DFT results

At the r2SCAN+rVV10 level, Hf4S8SnTe2 [P3m1, no. 156] shows a N(E) within ~0.4 eV of EF of 0.221 states/eV per atom, a shear modulus (VRH average) of 21.11 GPa, an E_VRH of 52.56 GPa, a c11 of 119.7 GPa, a c12 of 27.45 GPa and a c13 of 9.21 GPa.

According to rev-vdW-DF2, PtSe8Ta2W [P-6m2, no. 187] has a N(E) within ~0.4 eV of EF of 0.552 states/eV per atom.

At the HSE06+D3(BJ) level, C6H14AgN4O12 [P-1, no. 2] ((001) biaxial strain, ε = +2%) (remark: doubtful: the average over energy may be far from the value at the Fermi level itself, and can even change the other way) shows a N(E) within ~0.4 eV of EF of 0.076 states/eV per atom.

At the WC level, Pt2NiCu9 [Cmmm] (+4.5% biaxial strain in the (001) plane) shows a N(E) within ~0.4 eV of EF of 0.527 states/eV per atom.

According to OFR2, B2TiZr [P2_1/c, no. 14] has a N(E) within ~0.4 eV of EF of 0.581 states/eV per atom.

According to PBEsol, PdV6W [Cmmm, no. 65] has a N(E) within ~0.4 eV of EF of 0.887 states/eV per atom and a total energy with respect to the I4/mmm-ordered phase of -25.57 meV per atom.

According to r²SCAN, Ag2InSr12Tl [Cmmm, no. 65] has a N(E) within ~0.4 eV of EF of 0.895 states/eV per atom.

At the MGGAC level, LiTe2V [P-3m1, no. 164] shows a N(E) within ~0.4 eV of EF of 0.587 states/eV per atom.